crystal; symmetry; functional; remark; result; measured
SiO2 (silica); No. 1; HSE06 hybrid DFT; -; calculated electronic band gap 7.57 eV; SiO2 (quartz, P3121): band gap 9.0 eV (approximate)
Pb3Sc2Cr2As2O5; No. 139; SOGGA; doubtful: it includes the strain energy of another functional's geometry; enthalpy of formation -1.47 eV per atom; -